DFT results

orthorhombic LISe by r2SCAN and r2SCAN+rVV10 (remark: signs depend on the cell's orientation) -> bare electronic contribution to r33 -2.91 pm/V, bare electronic contribution to r23 1.24 pm/V, bare electronic contribution to r51 1.21 pm/V, bare electronic contribution to r13 1.22 pm/V, bare electronic contribution to r42 1.19 pm/V
Na3MoO3F3 (R3) by r²SCAN (remark: signs depend on the cell's orientation) -> bare electronic contribution to r33 1.69 pm/V, bare electronic contribution to r13 0.34 pm/V, bare electronic contribution to r11 0.10 pm/V, bare electronic contribution to r41 0.00 pm/V, bare electronic contribution to r51 0.38 pm/V, bare electronic contribution to r22 -0.10 pm/V